First-principles data

Within DD-r2SCAN, Sn on Ga's site next to a vacancy of O in InGaZnO4 [P2/m] (with its cations ordered, on the O site with 2 Ga + 2 Zn neighbours at a mean 1.99 Å, net spin 0 μB at charge +3 and 1 μB at charge +2, in a metastable form at charge +3) (remark: one charge is never the lowest (negative U); the pair isn't bound at some charges; such values missed their lab check) is found to have a Franck–Condon relaxation energy in charge state +3 after a vertical transition from charge state +2 of 1.34 eV, a Huang-Rhys parameter for charge state +3, from the relaxed geometry of charge state +2 of 67, an effective phonon energy at charge +3, +3/+2 configuration coordinate of 17 meV, a Franck–Condon relaxation energy in charge state +2 after a vertical transition from charge state +3 of 1.57 eV, a Huang-Rhys parameter for charge state +2, from the relaxed geometry of charge state +3 of 63 and an effective phonon energy at charge +2, +3/+2 configuration coordinate of 22 meV.